When NiV2F12 [R-3] is calculated with optB86b-vdW (remark: the magnetic order is undecided), the magnetic moment per atom is 0.13 Bohr magnetons per atom.
We ran r2SCAN meta-GGA on the (120) surface plane of columbite TiO₂ and found that its E_surf is 1.17 J/m². In experiments on TiO2 (rutile, P42/mnm), the mean surface energy is 2.2 J/m² (anhydrous surface).
We ran DFT-LDA on LaRuSi₃ [I4mm] and found that its bulk elastic modulus is 130 GPa.
We ran r2SCAN meta-GGA on Cs₂Ba₄Sc₂₀Hf₂Ge₆N₁₇ [Immm] and found that its density is 5.02 g/cm^3, its E_compound − E_competing phases is 110 meV/atom, its cohesive energy is 5.66 eV/atom and its DOS(E_F) is 0.22 per eV per atom.